Simulation summary

[r2SCAN] sapphire (Al2O3), magnesium-silicon pair (MgAl–SiAl), lowest formation energy configuration for each q (remark: not checked against measurements): lowest principal elastic dipole moment at charge 0 (positive sign: defect expands the lattice) = 1.4 eV, middle principal value of the elastic dipole tensor Pij at q = 0 (positive = expands the crystal) = 1.4 eV, largest principal value of the elastic dipole tensor in charge state 0 (positive for lattice expansion) = 1.5 eV
[ωB97M-V/C-PCM//B3LYP-D4] aqueous hydrolysis of GeH3-OH at the Ge–O linkage, 3 additional explicit water molecules, pure water, associative mechanism (remark: this method missed its lab check): ΔG(separated reactants → reactant complex) at 25 °C = 11.9 kJ/mol, Gibbs free energy change for forming the intermediate adduct from the separated reactants at 25 °C = 102.7 kJ/mol, ΔG_TS2 (Ge-O breaking + 2 H transfers, T = 25 °C, relative to the free reactants) = 101.6 kJ/mol, Gibbs energy ΔG of the post-reactive complex relative to the reactants at infinite separation (25 °C) = 10.1 kJ/mol
[r2SCAN] amorphous In-Ga oxide (In:Ga = 2:1), O atom (bonded to 4 In; 3.87 Å from the defect) at an O vacancy (charge +2; the missing O was bonded to 4 In; nearest metals In at 2.3 Å, In at 2.4 Å, In at 2.5 Å, In at 2.8 Å and In at 3.0 Å) (remark: not checked against measurements; a learned potential made the glass; without the cell's charged background, about 0.2 eV higher per unit of positive charge; with the core hole its sign may differ): ΔEB(O 1s, initial state) with respect to the pristine-film O average = 0.28 eV, initial-state contribution to the O 1s binding energy shift, referenced to the same atom with no defect present = 0.05 eV
[PBEsol on HSE06 geometries] HfO4Zr (space group Pc, #7), tungsten on the hafnium site (WHf), polar o-phase, (001) planes stacked Hf/Zr/Hf/Zr, q = +1, spin state S = 1/2, local symmetry ~C1: total spin-up minus spin-down population of the Hf atoms = 0.01 electrons, total spin-up minus spin-down population of the O atoms = 0.25 electrons, total spin-up minus spin-down population of the W atoms = 0.68 electrons, total spin-up minus spin-down population of the Zr atoms = 0.06 electrons
[ωB97X-D3(BJ)] reactant complex of the gas-phase ligand exchange Cu(iPr-amd) + SiH(CH3)3 → CuH + Si(CH3)3(N(C(CH3)(NCH(CH3)2))(CH(CH3)2)), singlet; iPr-amd: N,N'-diisopropylacetamidinate: Cu–N separation for the bond that undergoes scission in the reaction = 2.02 Å, Cu-N MBO (bond broken on reaction) = 0.96, Si–H separation for the bond that undergoes scission in the reaction = 1.61 Å, Si-H MBO (bond broken on reaction) = 0.49, separation of the copper and hydrogen atoms between which the reaction forms a bond = 1.55 Å, MBO of the Cu–H bond that forms in the reaction = 0.44
[r2SCAN] Si (space group Fd-3m, #227), Zr interstitial at the 90° Shockley partial dislocation, Burgers vector 1/6⟨112⟩, line along ⟨110⟩, glide plane (111), core structure: glide set, with the single-period reconstruction, one defect per 15.4 Å of line: nearest-neighbor distance of Zr in bulk, q = +1 = 2.52 Å, Lowdin charge of Zr, bulk defect in charge state +1 = 0.15 e, Hirshfeld-projected atomic moment of zirconium in the bulk for defect charge +1 = 0.88 Bohr magnetons
[r2SCAN+rVV10] amorphous Si2N2O with 1.7 NH2, 3.4 OH and 3.4 NH per nm², etch step (*N)(*O)2Si(NH2) + HCl(g) → (*N)(*O)SiCl(NH2) + *OH (HCl breaking the Si-O back bond), at the Si that starts bonded to O at 1.63, O at 1.64, N at 1.71 and N at 1.72 Å, whose 1.63 Å bond breaks, 1.18 nm² cell (remark: a proton is already shared or passed in the adsorbed state; one patch of a glass that a learned potential made; one site of one small amorphous model; the saddle covers only a later part of the step; the surface is metastable, as it has a lower form): ZPE correction to the activation energy from the adsorbed state = 0.02 eV
[optB88-vdW//rev-vdW-DF2] dissociation of adsorbed Si3H8 into adsorbed SiH3SiH2 and SiH3 on the Ru/Si-terminated (110) surface of CsCl-structured RuSi bearing 14.4 Si atoms per nm², surface cell area 0.97 nm² (remark: the same calculation in rev-vdW-DF2 missed its lab check on clean surfaces' barriers; the clean surface was searched harder than the layer; it binds differently on the clean surface): change in apparent activation energy relative to the clean surface, both measured from the gas phase = 2.99 eV
[ωB97X-D3(BJ)] silyl-transfer reaction InF3 + SiHCl3 → In(SiCl3)F2 + HF in the gas phase: r_In–Si (new bond in product 1) = 2.51 Å, Mayer bond order of the new In-Si bond in the first product = 0.89, Hirshfeld atomic charge of indium in product 1 = 0.68 e, distance between the newly bonded H and F atoms in the second product = 0.93 Å, H-F Mayer BO (bond formed, product 2) = 0.97
[r2SCAN+rVV10] single Zn adatom at an A step (with a square microfacet) of Al(111): adatom energy at the step bottom relative to the terrace = -0.816 eV
[binary-encounter-Bethe (BEB) theory on G0W0 levels//ωB97X-D3(BJ)] gaseous Al(MeCp)Me, name: methyl(methylcyclopentadienyl)aluminium (remark: this method missed its lab check): maximum of the total ionization cross section σ_ion(E) for electron collisions = 22.1 Å²
[r2SCAN ΔSCF] In-Zn-O in the amorphous phase (In:Zn at. ratio 1:3), O atom (neighbours Zn at 2.02 Å (which has 4 O), Zn at 2.03 Å (4 O), In at 2.20 Å (5 O), In at 2.24 Å (6 O)), defect-free quenched configuration #6 (remark: not checked against measurements; a learned potential made the glass): O 1s XPS binding energy shift vs. the mean over O atoms in the defect-free film = -0.14 eV